Computed values

1. α-cristobalite SiO2(101) with 4.9 NH2 per nm², reaction NH2* + BuSH → SBu* + NH3 (BuSH = butanethiol), 1.63 nm² cell: ωB97M-V//r²SCAN+rVV10 (remark: r2SCAN+rVV10 missed its lab check on barriers; a higher saddle may lie on the way; the slab has a lower form; the surface is metastable, as it has a lower form) activation energy from the adsorbed state 1.11 eV, transition-state energy referenced to the reactants at infinite separation 0.43 eV
2. Si(110), with one H on each top Si atom, etch step (*Si)SiF3 + H2O(g) → *SiH + SiF3(OH)(g) (H2O breaking the last Si-Si back bond; once the site has reacted with 2 HF), 1.25 nm² cell: HSE06-D3(BJ)//r²SCAN+rVV10 with a ωB97M-V cluster correction (remark: r2SCAN+rVV10 missed its lab check on barriers) activation barrier relative to the adsorbed reactants 1.14 eV, ΔE‡ measured from the separated reactants 0.99 eV